Formula, Symmetry, Case, Theory, Remark, Result
H:Si(100)-2×1 with both atoms of every dimer singly terminated, -, "reaction Si-H* + InCl3 → Si-InCl2* + HCl (ligand exchange on a hydrogen-ended surface), simulation cell of area 1.18 nm²", r²SCAN+rVV10, other bonds change too, saddle-point distance R(H···Cl) of the bond formed in the reaction 1.77 Å; saddle-point distance R(In···Si) of the bond formed in the reaction 2.60 Å; saddle-point distance R(Si···H) of the bond broken in the reaction 1.88 Å; saddle-point distance R(In···Cl) of the bond broken in the reaction 2.58 Å; lower bound on the imaginary frequency of the transition state 809 cm⁻¹
wurtzite zinc oxide, P63mc, "Ir_Zn, charge 0, spin 3/2, about C3v symmetry, nucleus: O with 4 Zn at 1.96 to 1.98 Å, 5.02 Å from the atom with the most spin, mean of 6 alike", HSE, -, ¹⁷O A_iso -1.05 MHz; anisotropic ¹⁷O hyperfine coupling constant b (A∥ = a + 2b) -0.18 MHz; net spin within the atom's Voronoi cell 0.003 electrons; PAW-sphere p spin population of the atom 0.002 electrons
SiH2I2* → SiH2I* + I* on the Si-terminated CoSi2(111) surface with 6.3 CH2CHCH2/nm² preadsorbed, -, A = 1.12 nm², optB88-vdW//rev-vdW-DF2, "not checked against measurements; the surface itself rearranges; the layer rearranges into a higher form than its reference, and a lower one may exist; the search may have missed a lower arrangement of the layer", reaction energy with each species adsorbed separately 1.52 eV
monoclinic ZrO2, P21/c, "Al on Zr's site next to Ta on Zr's site, charge +1, spin 1/2, about C1 symmetry, nucleus: O with 1 Al at 2.07 Å and 2 Zr at 2.31 to 2.36 Å, with the most spin", r²SCAN on HSE06 geometries, "a lower, rearranged state exists; in a test radical the isotropic part was over 25% off the all-electron value", ¹⁷O A_iso -96.8 MHz; anisotropic ¹⁷O hyperfine coupling constant b (A∥ = a + 2b) -119 MHz
the gas-phase dissociative electron attachment e⁻ + MoF5(hmds) → MoF4(hmds)⁻ + F, -, hmds: bis(trimethylsilyl)amido, ωB97M-V//ωB97X-D3(BJ), not checked against measurements, thermochemical onset at 0 K 0.39 eV
2H-WSe2, P63/mmc, "Cl on Se's site next to Re on W's site, 2H polytype, at the measured lattice, charge 0", r²SCAN, "such values missed their lab check, which had only other elements", "mean initial-state W 4f binding energy shift of 2 atoms at 2.5 Å from the defect centre, relative to the pristine crystal 0.22 eV; average initial-state Se 3d core-level shift (CLS, binding-energy scale) from pristine bulk for 2 atoms in the shell 2.6 Å from the defect center, lower in value of the shell's 2 environments 0.04 eV; initial-state ΔE_B(Se 3d) w.r.t. perfect crystal (one atom at r = 2.6 Å from defect center, higher-valued of 2 site types at this r) 0.13 eV; initial-state Se 3d BE shift vs. pristine bulk (one atom, 3.5 Å from defect center) 0.00 eV; mean initial-state W 4f binding energy shift of 2 atoms at 3.5 Å from the defect centre, relative to the pristine crystal 0.04 eV; mean initial-state Se 3d binding energy shift of 2 atoms at 3.7 Å from the defect centre, relative to the pristine crystal 0.02 eV"
wurtzite gallium nitride, P63mc, "Mn_Ga–Zn_Ga, charge -1, spin 2, about Cs symmetry, nucleus: Ga with 4 N at 1.95 Å, 3.2 Å from the atom with the most spin, mean of 2 alike", PBEsol on HSE06 geometries, -, ⁶⁹Ga quadrupole coupling constant -2.26 MHz; net spin within the atom's Voronoi cell 0.006 electrons
amorphous ternary oxide containing indium and gallium in a mole ratio of 3 to 1, -, "O atom (neighbours Ga at 1.87 Å (which has 4 O), Ga at 1.94 Å (3 O), In at 2.21 Å (6 O); 3.27 Å from the defect) at an O vacancy (charge 0; the missing O was bonded to 2 In and 2 Ga; nearest metals Ga at 1.5 Å, Ga at 1.7 Å, In at 2.5 Å, In at 2.7 Å and In at 3.6 Å)", r²SCAN, such values missed their lab check; a learned potential made the glass, electric quadrupole coupling constant C_Q of the O-17 nucleus 4.33 MHz; quadrupolar asymmetry 0.71
reaction Al(N(CH3)2)3* → Al(N(CH3)2)2* + N(CH3)2* on Al-terminated θ-CuAl2(001) precovered with 3.3 (Cp) per nm², -, A = 1.83 nm², optB88-vdW//rev-vdW-DF2, "the same calculation in rev-vdW-DF2 missed its lab check on clean surfaces' barriers; the surface itself rearranges; the layer rearranges into a higher form than its reference, and a lower one may exist; the search may have missed a lower arrangement of the layer", "transition-state energy relative to the adsorbed reactant 1.50 eV; E_a,app (from the gas-phase reactant) 0.32 eV"
3C-silicon carbide, F-43m, "Sc_Si, spin magnetic moments of 1 and 0 μB in charge states 0 and -1, respectively", DD-r²SCAN, "from an extrapolated curve; such barriers missed their lab check, and real ones can be far lower", "E_b,p (classical, CC diagram, q = -1 before capture) 0.07 eV"
CrSi2 (chromium disilicide), P6222, "(0001) cleavage, C40-type structure, split across a 2.10 Å interlayer gap, exposing chromium and silicon on each face", r²SCAN, -, broken-bond density 36.4 per nm²; constrained (uniaxial-strain) modulus M normal to the plane 454 GPa
HfO2 (hafnia), Pca21, "Al_Hf–Si_Hf, charge 0, spin 1/2, about C1 symmetry, nucleus: O with 1 Si at 1.67 Å and 2 Hf at 2.22 to 2.33 Å, 2.67 Å from the atom with the most spin", HSE, "a lower, rearranged state exists; the electron may be partly the host's own", oxygen-17 hyperfine interaction tensor eigenvalue closest to zero 1.01 MHz; intermediate-magnitude principal value of the ¹⁷O hyperfine tensor 1.13 MHz; ¹⁷O principal hyperfine coupling constant (largest in magnitude) -9.12 MHz; core-polarisation term of the isotropic ¹⁷O HFCC 2.49 MHz
amorphous Ga-Zn oxide (Ga:Zn = 1:1), -, "O atom (bonded to 1 Ga and 2 Zn; 2.92 Å from the defect) at an O vacancy holding two H (charge 0; as two H on metals; the missing O was bonded to 1 Ga and 2 Zn; nearest metals Ga at 1.8 Å, Zn at 2.0 Å, Zn at 2.1 Å, Zn at 2.8 Å and Zn at 3.7 Å)", r²SCAN, not checked against measurements; a learned potential made the glass; with the core hole its sign may differ, "O 1s binding energy shift in the initial-state approximation, relative to the O mean in the pristine film -0.50 eV; initial-state O 1s core-level binding energy shift relative to the same atom in the defect-free structure 0.25 eV"
sapphire (aluminum oxide), -, "Ca_Al, charge +2, spin 3/2, about C3 symmetry, nucleus: O with 4 Al at 1.85 to 1.99 Å, 2.65 Å from the atom with the most spin, mean of 3 alike", HSE, the ground state is unsure, oxygen-17 hyperfine interaction tensor eigenvalue closest to zero 0.41 MHz; intermediate-magnitude principal value of the ¹⁷O hyperfine tensor 0.43 MHz; ¹⁷O principal hyperfine coupling constant (largest in magnitude) -3.50 MHz; core-polarisation term of the isotropic ¹⁷O HFCC 1.01 MHz
"InGaZnO4 (amorphous, low density, 5.53 g/cm³)", -, "O atom (of a hydroxyl; neighbours Ga at 2.01 Å (which has 5 O), Zn at 2.02 Å (5 O), Ga at 2.21 Å (5 O); H at 0.976 Å; 0.98 Å from the defect) at two interstitial H from a split H2 (charge 0; as one H on metal and a hydroxyl; the metals nearest to either H are Zn at 1.6 Å, Ga at 2.4 Å, Zn at 2.5 Å, Ga at 2.6 Å and Zn at 2.7 Å)", HSE06 ΔSCF on r²SCAN geometries, a learned potential made the glass, O 1s core-level shift (CLS) from the mean O binding energy in the pristine film 1.40 eV
zinc-blende GaSb, F-43m, "Be on Ga's site next to a vacancy of Sb, charge +2, C3v symmetry, local vibrational mode: the 2nd highest of 2", r²SCAN, -, harmonic vibrational wavenumber 268 cm⁻¹; vibrational wavenumber in the harmonic approximation using a cell with 64 sites and a single k point 271 cm⁻¹